Simulation summary

When a surface Ta atom (bonded to 5 N, and to I of the adsorbate; 0.6 Å below the adsorbate-free surface's top heavy atom; one of 2 alike) beside intact adsorbed SiH2I2 on clean cubic TaN(100) in a distorted geometry (adsorption density 0.65 nm⁻²) is calculated with RPBE ΔSCF on r²SCAN+rVV10 geometries (remark: its lab check passed, but had no case like this; the thin slab distorts; the surface is metastable, as it has a lower form; the slab is probably too thin, so it may be 0.4 eV off; at best metastable, as a reacted form is lower), the ΔE_B(Ta 4f7/2) relative to the substrate line is -0.18 eV.
We ran DD-r²SCAN + one-dimensional multiphonon theory with HSE06 coupling on a substitutional fluorine impurity at the oxygen site in wurtzite BeO (net magnetization 0 μB (q = +1), 1 μB (q = 0)) (remark: one charge is never the lowest (negative U); the carrier changes its orbital on the way; from an extrapolated curve; other routes probably dominate; near or past the s-wave limit, so it only shows fast capture; such values missed their lab check badly, and real capture can be far faster) and found that its σ_n(T = 300 K) for direct multiphonon capture of an electron at a defect of charge +1 is 2.3e-12 cm².
We ran B2GP-PLYP-D3(BJ)//ωB97X-D3(BJ) on the gas-phase dissociation AsMe2(SiMe3) → AsMe(SiMe3) + CH3 (remark: not checked against measurements) and found that its D_0 is 2.62 eV.
When the aqueous cleavage of the Si-O bond of Si(OH)3-OSi(CH3)3 (a cluster model of a silylated oxide or low-k film) by water (+3 explicit H2O, pure H2O, associative) is calculated with ωB97M-V/SMD//B3LYP-D4 (remark: this method missed its lab check), the ΔE_el(separated reactants → product complex) is -26.4 kJ/mol.
When cleavage of the Si–C bond in Si(OSiH3)2(OH)-CH3, a molecular model of low-k organosilicate glass, by aqueous H3PO4 (reactants plus 3 explicit H2O, etchant conc. 1 M, direct non-adduct route) is calculated with LC-ωPBE-D3(BJ)/SMD//B3LYP-D4 (remark: this method missed its lab check), the overall free-energy barrier ΔG‡ (25 °C, largest climb from the reactants or any earlier minimum) is 184.9 kJ/mol and the log10 of the Eyring rate constant per bond (s⁻¹) at 25 °C and 1 M etchant is -19.6.
When a neutral Bi atom on Si's site in H-terminated Si(001)-(2×1) slab with both in-plane lattice constants changed by −3.0% (simulation box cross-sectional area: 2.22 nm2) is calculated with HSE06-D3(BJ)//r²SCAN+rVV10 (remark: its k-points omit Γ, so the gap may be too wide; the dopant has lost some of that site's bonds), the calculated slab band gap with Bi in the top atomic layer is 1.32 eV, the E_HOMO of the slab with Bi in the top atomic layer, referenced to the vacuum level is -5.06 eV and the lowest unoccupied state of the slab with Bi in the first atomic layer, relative to E_vac is -3.74 eV.
When an O atom (neighbours Ga at 1.83 Å (which has 3 O), Zn at 1.91 Å (4 O), Zn at 1.97 Å (4 O); 3.16 Å from the defect) at an O vacancy holding one H (charge 0; as H on metal; the missing O was bonded to 1 Ga and 2 Zn; nearest metals Ga at 1.9 Å, Zn at 1.9 Å, Zn at 2.2 Å, Zn at 3.4 Å and Ga at 3.8 Å) in amorphous InGaZnO4 is calculated with HSE06 on r²SCAN geometries (remark: a learned potential made the glass; it may ionize in a larger cell; this form is never the stable one in HSE06), the s-projected atomic spin population (PAW sphere) is 0.010 electrons and the p-orbital spin population in the atom's PAW sphere is 0.045 electrons.
We ran HISS on an O vacancy in amorphous In-Sn oxide (In:Sn = 1:1) (mean over sites) (remark: a learned potential made the glass; not checked against measurements; some of its traps are shallow in r2SCAN, and may ionise in a larger cell) and found that its E_c − ε(2+/0) is -0.10 eV, its (+2/0) charge transition level below the conduction band minimum, after any downhill hop in each charge state is -0.20 eV and its trap depth of ε(+2/0) below the CBM, no hop between the two charge states is 0.21 eV.
When a substitutional gallium impurity at the tin site paired with a substitutional fluorine impurity at the oxygen site in rutile SnO2 [P42/mnm, no. 136] (charge +1, spin 1/2, about Cs symmetry, nucleus: Sn with 6 O at 2.05 to 2.10 Å, 4.71 Å from the atom with the most spin, mean of 2 alike) is calculated with PBEsol on HSE06 geometries (remark: the isotropic part lacks core polarization), the isotropic ¹¹⁹Sn hyperfine coupling constant A_iso is 30.9 MHz and the ¹¹⁹Sn dipolar hyperfine coupling T (A∥ = a_iso + 2T) is -0.52 MHz.
We ran r²SCAN + T-matrix and Boltzmann transport on a substitutional tungsten impurity at the germanium site in zinc-blende GeSi [F-43m, no. 216] (ordered model, q = -2, n_def = 1×10²⁰ cm⁻³, without phonon-carrier scattering) (remark: this method missed its lab check on dopants that give free carriers; the real, disordered material conducts heat much less well) and found that its ⟨τ_ph-def⁻¹⟩ at 0.5 THz is 0.042 ns⁻¹, its ⟨τ_ph-def⁻¹⟩ at 1 THz is 0.78 ns⁻¹, its ⟨τ_ph-def⁻¹⟩ at 1.5 THz is 5.8 ns⁻¹, its ⟨τ_ph-def⁻¹⟩ at 2 THz is 56 ns⁻¹, its ⟨τ_ph-def⁻¹⟩ at 3 THz is 120 ns⁻¹ and its ⟨τ_ph-def⁻¹⟩ at 4 THz is 66 ns⁻¹.
We ran r2SCAN meta-GGA on a freestanding 0.42 nm (110) film of OsAl [Pm-3m, no. 221] (2-atomic-layer-thick film) and found that its relaxed interlayer spacing d_1,2 (layers numbered from the top) is 2.161 Å.
We ran PBEsol ΔSCF on r²SCAN+rVV10 geometries on a C atom (in C2H5S; bonded to 3 H and C) of reacted EtSH (split into C2H5S (on C) and H (on C)) on clean, symmetrically dimerized (2×1) diamond(100) surface (adsorption density 0.99 nm⁻²) (remark: its lab check passed, but had no case like this; other products may be lower) and found that its BE(C 1s) relative to E_vac of the surface prior to adsorption (single-line experimental calibration) is 290.34 eV and its ΔE_B(C 1s) relative to the substrate line is -0.72 eV.
When an O atom (bonded to 2 In and 2 Zn; 3.27 Å from the defect) at interstitial H (charge -1; as H on metal; nearest metals Zn at 1.7 Å, In at 2.0 Å, Zn at 2.5 Å, In at 3.1 Å and In at 3.3 Å) in a-InZnO (In:Zn = 2:1) is calculated with r2SCAN meta-GGA (remark: such values missed their lab check; a learned potential made the glass; usually not the lowest form at this charge; includes a lasting rearrangement of the glass; the sign means little, as η is near 1), the ¹⁷O QCC (C_Q) is 1.46 MHz and the quadrupolar asymmetry is 0.92.
We ran DFT (PBEsol) on Cu at the Σ5 (001) twist grain boundary in bcc Mo (1.01 solute atoms per nm²) (remark: the same calculation in r2SCAN missed its lab check) and found that its segregation energy at the most stable site, relative to the most stable site in bulk Mo (negative = bound) is -0.80 eV.
We ran LAK with a full core hole on r²SCAN geometries on an O atom (neighbours Ga at 1.85 Å (which has 4 O), Ga at 1.90 Å (4 O), Zn at 1.92 Å (4 O); 2.28 Å from the defect) at an O vacancy (charge 0; the missing O was bonded to 1 In, 1 Ga and 2 Zn; nearest metals In at 1.5 Å, Zn at 1.8 Å, Ga at 2.0 Å, Zn at 2.5 Å and Ga at 3.6 Å) in amorphous 1:3:2 indium-gallium-zinc oxide (remark: such values missed their lab check; a learned potential made the glass) and found that its defect-induced shift of the same atom's O K-edge onset is -0.12 eV and its O K-edge NEXAFS centroid shift referenced to the same atom without the defect is -0.20 eV.
We ran LDA on r²SCAN+rVV10 geometries on an unsupported (011) nanosheet comprising 8 cationic layers of orthorhombic Pca21-ZrO2 (bulk polarization along c, 1×2 supercell, F⁻ bound to the positive termination and F in place of O on the negative one, 3 of each per 76 Å² cell) (remark: not checked against measurements; includes the effect of the field from its faces' net charge; the bare film is only metastable; it may have no barrier to the lower form; only metastable) and found that its reaction energy ΔE_r of the bare film with HF, releasing H2O, per pair of charges placed on the faces (negative if exothermic) is -3.270 eV.